Computed values

Crystal & Symmetry & Theory & Result \\
\hline
monoclinic ordered Ta0.5Nb0.5Te2Se2 & P2 & DFT-PBEsol & mean distance from Te to its 5 nearest neighbours 2.968 Å; mean distance from Se to its 5 nearest neighbours 2.860 Å \\
monoclinic Ge2Sb2Se2Te3 & Cm & DFT-PBE & mean distance from Te to its 5 nearest neighbours 3.070 Å \\